Computed values

Compound  Symmetry  Theory  Remark  Energy of formation [eV per atom]
CsSrAs  P4/nmm  BEEF-vdW  -  -0.84
Ba4SbP  P4/mmm  DFT-PBEsol  -  -0.87
Cu<sub>2</sub>HfSe<sub>3</sub>  C2/m  DFT-PBEsol  -  -0.73
Ca<sub>2</sub>Si<sub>3</sub>  C2/m  r2SCAN+rVV10  -  -0.17
KNaAg<sub>2</sub>Te<sub>2</sub>  P-3m1  DFT-PBEsol  -  -0.56
SrPdCuGe2  I-4m2  SG4  -  -0.56
CGeSi  C2/m  SOGGA  doubtful: it includes the strain energy of another functional's geometry  0.35
Ba2GeTe5  Cm  DFT-PBEsol  -  -0.87
TiSiC<sub>2</sub>  R3m  DFT (r2SCAN)  -  -0.23
HfRuTe  F-43m  WC  -  -0.58
RbSrBi  P4/nmm  DFT (r2SCAN)  -  -0.87
CuHg<sub>2</sub>AlS<sub>4</sub>  I-4  DFT (r2SCAN)  -  -0.61
TiNbCSi  Pmm2  DFT (r2SCAN)  -  -0.34
TaVIr<sub>2</sub>O<sub>8</sub>  Immm  TM  doubtful: it includes the strain energy of another functional's geometry  -1.73
AgGaGeSe<sub>4</sub>  I-4  hybrid DFT (HSE06)  -  -0.47
ordered TiS0.5Se0.5Te  P3m1, No. 156  HSE06+D3(BJ)  -  -0.96